DFT results

At the HSE06@PBE level, a SnGeSeTe(110) slab (P4mm) (8.9 Å film) (remark: doubtful: the step to a band edge, which was taken from another method's bands, may not hold here) shows a calculated direct band gap of 0.851 eV.
According to r²SCAN+rVV10, a two-dimensional crystal of SnTiS4 (C2/m) (1 layer) has a calculated direct band gap of 1.000 eV.
According to HSEsol, the (11-20) surface of In5P2AsSb2 (R3m) (8.7 Å film) has a calculated direct band gap of 1.413 eV.
According to SCAN, a B6P(0001) slab (R-3m) (7.9 Å film) has a calculated direct band gap of 1.556 eV.
At the r²SCAN+D3(BJ) level, a sheet of WMoS2Te2 (Cm) (1 layer) shows a calculated direct band gap of 1.578 eV.
At the HSE06@PBE level, GaCl2 (Pnna) shows a calculated direct band gap of 4.586 eV.
In the lab, bulk CuCl (zincblende, F-43m) shows a band gap of 3.43 eV (direct, Gamma6-Gamma7). At the HSEsol level, the (110) surface of zinc-blende CuCl (F-43m) (17.3 Å film) (remark: doubtful: the cells may differ in a second way, such as a distortion that only some of them made, so their differences needn't come from the stated change) shows a calculated direct band gap of 3.114 eV.
At the r2SCAN level, a two-dimensional crystal of TiAsI (P3m1) (2 layers) shows a calculated direct band gap of 0.349 eV.